ordered Si0.5Ge2.5P4 (#6) was studied in DFT (PBE) (remark: doubtful: the cell and its end members may not have kept one structure), where its ΔH_mix relative to Si3P4 (P63/m) and Ge3P4 (P63/m) equals 4.225 meV atom⁻¹.